Calculated properties

According to DFT (r2SCAN), an In atom (neighbours O at 2.07, 2.09, 2.13, 2.13 and 2.21 Å; nearest metal Ga at 3.03 Å; 2.12 Å from the defect) at an O vacancy (charge +1; the missing O was bonded to 2 In and 2 Zn; nearest metals In at 1.8 Å, In at 2.1 Å, Zn at 2.2 Å, Zn at 2.3 Å and Ga at 3.4 Å) in amorphous InGaZnO4 with a low mass density of 5.24 g cm⁻³ (remark: not checked against measurements; a learned potential made the glass; this method's Ga and In couplings were 30 to 70% too small in two measured radicals; the isotropic part lacks core polarization; this form is never the stable one in HSE06) has an A_iso(¹¹⁵In) of 165 MHz, a ¹¹⁵In HFCC (smallest-magnitude principal component) of 138 MHz, a ¹¹⁵In hyperfine coupling tensor principal component (intermediate in magnitude) of 142 MHz and an A_max(¹¹⁵In) (hyperfine principal value of largest magnitude) of 215 MHz.